First-principles data

## Hg3FeO3F3 (#1)
PBE+U results
formation enthalpy: -1.32 eV atom⁻¹

## Ti2CrN3 (#164), +4.5% strain applied along the [0001] axis
r2SCAN meta-GGA results
net magnetization: 0.41 μB/atom

## Sn2NP (#166)
PET-OMat-S (machine-learned potential) results
remark: without LO-TO splitting
top zone-centre optical mode: 239 cm^-1

## ordered In0.5Ga0.5As (#156)
DFT (PBEsol) results
remark: without LO-TO splitting
top zone-centre optical mode: 248 cm^-1

## Sc2In3AlN6 (#69), 50% unlike-species pairs, Fmmm ordering
r2SCAN meta-GGA results
density ρ: 6.491 g/cm3
mean NN distance: 2.211 angstrom
a-axis lattice constant: 6.406 angstrom
unit cell dimension b: 9.058 angstrom
lattice parameter c: 19.23 angstrom

## Zr4AlPb (#187)
DFT (PBE) results
remark: doubtful: it includes the strain energy of another functional's geometry
formation enthalpy: -0.26 eV atom⁻¹

## PtPdSi2 (#31), at 12 GPa
r2SCAN meta-GGA results
first-shell Pd bond distance (max.): 2.847 angstrom
volume strain εV: -5.665 %

## AlB2N3 (#156), at 2 GPa
rev-vdW-DF2 results
a-axis lattice constant: 2.639 angstrom
lattice parameter c: 16.10 angstrom
density ρ: 3.099 g/cm3
mean NN distance: 1.618 angstrom
minimum distance from N to its nearest neighbors: 1.524 angstrom
first-shell N bond distance (max.): 1.856 angstrom

## K2Se3 (#36), -3% biaxial strain parallel to (010), zero out-of-plane strain
DFT-LDA results
directional harmonic mean hole mass ⟨1/mh*⟩⁻¹: 0.508 m0
energy difference ΔE with respect to the unstrained lattice: 11.60 meV per atom
average in-plane stress (tensile positive): -2.441 GPa

## Fe2CoPd (#65)
PET-OMat-S (machine-learned potential) results
remark: without LO-TO splitting
top zone-centre optical mode: 299 cm^-1

## Ti2Pt2GeSi (P-4m2), +1.5% biaxial strain in the (001) plane
r2SCAN meta-GGA results
mean atomic volume: 17.4 Å³ per atom

## CoNi3 (P63/mmc)
r2SCAN meta-GGA results
mean atomic volume: 10.6 Å³ per atom

## MnVP2 (#31), -2% strain applied along the [100] axis
AM05 results
density of states N(E) averaged over approximately EF ± 0.2 eV: 0.796 states/eV per atom
energy difference ΔE with respect to the unstrained lattice: 3.353 meV per atom
uniaxial stress (tension positive): -4.061 GPa

## wurtzite GaAs (P63mc)
HSE06@PBE results
theoretical energy band gap: 1.12 eV
lab value: GaAs (phase not stated): band gap = 1.42 eV (298 K, direct, intrinsic)

## Mn2GaAl2Ge (#99), +1.6% biaxial strain parallel to (001), zero out-of-plane strain
DFT (PBE) results
net magnetization: 0.64 μB/atom

## PbZnSSe (#25)
GLLB-SC results
theoretical minimum direct band gap: 2.173 eV